- adsorbate-free α-quartz SiO2(0001) slab capped by siloxane linkages, reaction GaMe3 → GaMe2* + Me* (dissociative adsorption), 1.44 nm² supercell: transition-state theory on HSE06-D3(BJ)//r²SCAN+rVV10 with a ωB97M-V cluster correction (remark: r2SCAN+rVV10 missed its lab check on barriers; may be largely strain) log10 of the first-order rate constant in s⁻¹ for barrier crossing from the adsorbed state at 300 °C -15.8, log10 of the first-order rate constant in s⁻¹ for barrier crossing from the adsorbed state at 400 °C -11.9
- silicon (111) with a full monolayer of OH, one on each top-layer atom, etch step (*Si)3Si(OH) + HF(g) + H2O(g) → (*Si)2SiF(OH) + *SiH + H2O(g) (HF breaking the Si-Si back bond, with H2O as the proton's relay), 1.15 nm² surface cell: transition-state theory on r²SCAN+rVV10 (remark: this method missed its lab check on barriers; a higher saddle may lie on the way) base-10 logarithm of the first-order rate constant in s⁻¹ for reaction of the adsorbed reactant at 25 °C -18.3, base-10 logarithm of the first-order rate constant in s⁻¹ for reaction of the adsorbed reactant at 250 °C -4.9, base-10 logarithm of the first-order rate constant in s⁻¹ for reaction of the adsorbed reactant at 600 °C 2.2
- clean (001) surface of germanium with 2×1 periodicity, reaction P(SiH3)3(g) → P(SiH3)2* + SiH3* (dissociative adsorption; the two halves go to facing atoms of two dimer rows) at whichever two nearby dimer atoms give the lowest path (bare Ge and bare Ge), 2.56 nm² surface cell: transition-state theory on rev-vdW-DF2//r²SCAN+rVV10 (remark: r2SCAN+rVV10 missed its lab check on barriers) log₁₀ of the first-order rate constant for reaction from the adsorbed state, in s⁻¹, at 300 °C 9.0, log₁₀ of the first-order rate constant for reaction from the adsorbed state, in s⁻¹, at 400 °C 9.4, log₁₀ of the first-order rate constant for reaction from the adsorbed state, in s⁻¹, at 500 °C 9.7
- otherwise clean InN(10-10), reaction C2H5* + H* → C2H6(g) (recombinative desorption) at two bonded surface atoms (In-C2H5 and N-H), 1.61 nm² cell: transition-state theory on RPBE//r²SCAN+rVV10 (remark: r2SCAN+rVV10 missed its lab check on barriers) log₁₀ of the first-order rate constant for barrier crossing at 400 °C, in s⁻¹ -3.2, log₁₀ of the first-order rate constant for barrier crossing at 550 °C, in s⁻¹ -0.2, log₁₀ of the first-order rate constant for barrier crossing at 700 °C, in s⁻¹ 1.9
- hydroxylated rutile-SnO2(110) carrying 4.7 terminal OH nm⁻² and 4.7 bridging OH nm⁻², reaction O-Sn(tBu)(NMe2)2* + H2O → O-Sn(tBu)(NMe2)(OH)* + HNMe2 (co-reactant's ligand exchange; following O-H* + Sn(tBu)(NMe2)3 → O-Sn(tBu)(NMe2)2* + HNMe2; the grafted Sn is bonded to one O of the surface), 1.29 nm² surface cell: transition-state theory on HSE06-D3(BJ)//r²SCAN+rVV10 (remark: r2SCAN+rVV10 missed its lab check on barriers; a lower path may exist; sensitive to the slab's thickness) log₁₀ of the first-order rate constant for reaction from the adsorbed state, in s⁻¹, at 300 °C 8.6, log₁₀ of the first-order rate constant for reaction from the adsorbed state, in s⁻¹, at 400 °C 9.4
- β-Si3N4(0001) with 6.0 NH2 and 6.0 NH per nm², etch step (*N)2SiF2 + HF(g) + H2O(g) → (*N)SiF3 + *NH + H2O(g) (HF breaking the Si-N back bond, with H2O as the proton's relay; once the site has reacted with 1 HF; the site also has a dative bond to *NH2), 1.50 nm² cell: transition-state theory on RPBE//r²SCAN+rVV10 (remark: r2SCAN+rVV10 missed its lab check on barriers; a higher saddle may lie on the way; a lower path may exist) log10 of the first-order rate constant in s⁻¹ for reaction of the adsorbed reactant at 25 °C -14.6, log10 of the first-order rate constant in s⁻¹ for reaction of the adsorbed reactant at 250 °C -2.8, log10 of the first-order rate constant in s⁻¹ for reaction of the adsorbed reactant at 600 °C 3.5
- α-Al2O3(0001) hydroxylated to 15.3 bridging OH/nm², reaction O-H* + B(OiPr)3 → O-B(OiPr)2* + iPrOH (first ligand exchange), 1.37 nm² supercell: transition-state theory on r²SCAN+rVV10 (remark: this method missed its lab check on barriers; a higher saddle may lie on the way; a lower path may exist) log10 of the first-order rate constant in s⁻¹ for barrier crossing from the adsorbed state at 100 °C -4.6, log10 of the first-order rate constant in s⁻¹ for barrier crossing from the adsorbed state at 200 °C -0.9, log10 of the first-order rate constant in s⁻¹ for barrier crossing from the adsorbed state at 300 °C 1.5, log10 of the first-order rate constant in s⁻¹ for barrier crossing from the adsorbed state at 400 °C 3.2
- clean InAs(001)-β2(2×4), reaction Zn(C2H5)2(g) → ZnC2H5* + C2H5* (dissociative adsorption; ZnC2H5 goes to the As atom and C2H5 to the In atom) at a threefold atom at the trench's edge and the dimer atom that it bears (bare In and bare As), 2.96 nm² cell: transition-state theory on r²SCAN+rVV10 (remark: this method missed its lab check on barriers) log₁₀ of the first-order rate constant for reaction from the adsorbed state, in s⁻¹, at 400 °C 9.1, log₁₀ of the first-order rate constant for reaction from the adsorbed state, in s⁻¹, at 550 °C 9.6, log₁₀ of the first-order rate constant for reaction from the adsorbed state, in s⁻¹, at 700 °C 10.0
- OH-covered wurtzite ZnO(0001) with 5.6 bridging OH groups per nm², reaction O-H* + Ti(OiPr)4 → O-Ti(OiPr)3* + iPrOH (first ligand exchange), 1.08 nm² surface cell: transition-state theory on ωB97M-V//r²SCAN+rVV10 (remark: r2SCAN+rVV10 missed its lab check on barriers; crowded by its periodic images; the polar slab has an unscreened field) log₁₀ of the first-order rate constant for reaction from the adsorbed state, in s⁻¹, at 100 °C 1.7, log₁₀ of the first-order rate constant for reaction from the adsorbed state, in s⁻¹, at 200 °C 4.0, log₁₀ of the first-order rate constant for reaction from the adsorbed state, in s⁻¹, at 300 °C 5.5, log₁₀ of the first-order rate constant for reaction from the adsorbed state, in s⁻¹, at 400 °C 6.6